Within rev-vdW-DF2, a van der Waals stack of 3 WS$_2$ monolayers arranged as AbA CaC AcA (stacking listed bottom to top, anions in uppercase) (remark: not checked against measurements) is found to have a computed band gap of 1.20 eV.